{"compound": "Al–CH₃ bond cleavage in Al(acac)(CH₃)₂* giving Al(acac)(CH₃)* + CH₃* on Pt(111)", "system": "acac: acetylacetonate", "method": "rev-vdW-DF2", "remark": "this method puts whole depositions too far uphill; a bond is so stretched that an adsorbate may be little more than its pieces", "reaction energy with each species adsorbed separately [eV]": -1.14}
{"compound": "hydroxylated (1̄11) surface of monoclinic ZrO₂ with 4.5 bridging OH groups per nm²", "system": "O atom (bonded to C; one of 2 alike) of intact adsorbed tricarbonyl(1,3-cyclohexadiene)ruthenium, surface concentration Γ = 0.75 nm⁻²", "method": "r2SCAN ΔSCF on r2SCAN+rVV10 geometries", "remark": "not checked against measurements", "core-level O 1s binding-energy shift (relative to O bonded to C in gaseous Ru(chd)(CO)3) [eV]": -0.35, "initial-state part of the O 1s shift (relative to O bonded to C in gaseous Ru(chd)(CO)3) [eV]": 0.50, "final-state (screening) part of the O 1s shift (relative to O bonded to C in gaseous Ru(chd)(CO)3) [eV]": -0.85}
{"compound": "bare CoSi2(111), ending in a Si-Co-Si trilayer", "system": "ordered monolayer of the phosphonic acid C18H39O3P (R-PO(OH)2 → RPO3H* + ½ H2, R = octadecyl), grafting density 3.28 molecules/nm², 2 per simulation cell", "method": "BEEF-vdW on rev-vdW-DF2 geometries", "remark": "this kind of calculation missed its lab check; such changes were mostly too negative", "WF shift vs. uncoated substrate [eV]": -1.18}
{"compound": "bixbyite In2O3", "space_group": "Ia-3", "system": "Ga on In's site next to N on O's site, charge 0, C1 symmetry, atom: the defect's N, with 1 Ga, 3 In and 1 O as neighbours", "method": "DFT-r2SCAN", "Einstein wavenumber ν̃_E in the stiffest direction with the remaining atoms held fixed [cm-1]": 568, "Einstein wavenumber along the intermediate principal axis (all other atoms fixed) [cm-1]": 427, "lowest principal Einstein frequency of the atom with the rest of the lattice held fixed [cm-1]": 359}
{"compound": "clean rutile GeO₂(110) surface", "system": "recoil ejection of Ge from the surface, 15.68 eV Ge recoil perpendicular to and away from the surface, site 1.48 Å below the outermost atom, 5 Ge–O surface bonds, cell area 1.07 nm², 0 K, one run", "method": "r2SCAN molecular dynamics", "elevation of Ge relative to its starting height at an elapsed time of 8.43 fs [Å]": 0.53, "elevation of Ge relative to its starting height at an elapsed time of 17.68 fs [Å]": 1.07, "elevation of Ge relative to its starting height at an elapsed time of 25.95 fs [Å]": 1.51, "elevation of Ge relative to its starting height at an elapsed time of 36.53 fs [Å]": 2.05, "elevation of Ge relative to its starting height at an elapsed time of 48.42 fs [Å]": 2.58, "elevation of Ge relative to its starting height at an elapsed time of 60.22 fs [Å]": 3.03}
{"compound": "short-circuited TiN(111)/Pca2_1-Hf₀.₅Zr₀.₅O₂(001)/TiN(111) heterostructure with each electrode terminated by its N plane", "system": "abrupt-interface monodomain model, ordered alloy 8 cation planes thick, TiN (rock salt) epitaxially strained to the film, P vs. cubic fluorite, added O coverage of 1/2 per outermost cation at the upper interface, P toward the lower interface", "method": "r2SCAN+rVV10", "remark": "not checked against measurements; an electrode reconstructed", "normal component of the electric field within the film (negative if directed against the polarisation) [MV/cm]": 7.0}
{"compound": "hexagonal titanium (Ti)", "space_group": "No. 194", "system": "phosphorus interstitial, most favorable position, P 6-fold coordinated by Ti, with respect to P in gaseous P2", "method": "r2SCAN+rVV10 on rescaled r2SCAN geometries", "remark": "not checked against measurements", "dissolution energy neglecting zero-point vibrations [eV]": -2.26, "impurity solution energy after r2SCAN zero-point correction [eV]": -2.21}
{"compound": "Co_3 on clean Ge(100)-p(2×2) with buckled dimers", "system": "lowest-energy isomer located, incl. any surface reaction", "method": "rev-vdW-DF2", "remark": "the same calculation in r2SCAN+rVV10 missed its lab check; an atom lies within the surface; it reacts with the surface, and a lower structure may well be missing", "energy per atom relative to the bulk metal [eV]": 0.25}
{"compound": "low quartz (silicon(IV) oxide)", "system": "vacancy–tin defect pair (V(Si)–Sn(Si)), net spin moment: 0 μB for charge -2, 1 μB for charge -3", "method": "DFT-HSE06", "remark": "the same atoms are lower as another defect; a lower electronic state was found; it has rearranged away from the named sites; one charge is never the lowest (negative U); an unsure charge correction; one vibration describes it poorly; such barriers missed their lab check, and real ones can be far lower", "Eb,n (classical, CC diagram, q = -2 before capture) [eV]": 1.62}
{"compound": "InAl3P4", "space_group": "P-43m", "system": "Ni on In's site, an ordered alloy", "method": "DD-RSH-CAM", "remark": "this method missed its lab check on levels", "ZPL (e⁻ capture at q = 0) [eV]": 2.25, "reorganisation energy λ for electron capture by a centre of charge 0 [eV]": 0.19, "average phonon energy for electron capture in charge state 0 [meV]": 39, "lower bound on the Huang–Rhys factor S for electron capture in charge state 0": 4.8, "classical ΔEb for nonradiative electron capture at charge 0 [eV]": 5.77, "luminescence band maximum for radiative capture of an electron by the defect with charge 0 [eV]": 2.07}
{"compound": "alpha-aluminum(III) oxide", "space_group": "No. 167", "system": "silicon–calcium defect pair (Si(Al)–Ca(Al)), charge +1, spin 1/2, about C1 symmetry, nucleus: Al with 6 O at 1.80 to 2.18 Å, 2.18 Å from the atom with the most spin", "method": "r2SCAN on HSE06 geometries", "²⁷Al quadrupolar coupling constant [MHz]": -6.79, "∫(ρ↑ − ρ↓) dV over the atom's Voronoi cell [electrons]": -0.005}
{"compound": "amorphous In-Ga-Zn oxide (In:Ga:Zn = 1:4:1)", "system": "In atom (neighbours O at 2.08, 2.12, 2.29 and 2.33 Å; nearest metal Ga at 3.09 Å; 3.02 Å from the defect) with the most spin in its sphere at an O vacancy holding one H (charge 0; as H on metal; the missing O was bonded to 1 In and 2 Ga; nearest metals Ga at 1.7 Å, Ga at 2.1 Å, In at 3.0 Å, Ga at 3.2 Å and Ga at 3.3 Å)", "method": "HSE06 on r2SCAN geometries", "remark": "a learned potential made the glass; it may ionize in a larger cell; this form is never the stable one in HSE06", "integrated s spin density within the atom's PAW sphere [electrons]": 0.262, "p-projected spin density integrated over the atomic PAW sphere [electrons]": 0.076, "d spin density integrated over the atom's PAW sphere [electrons]": 0.004}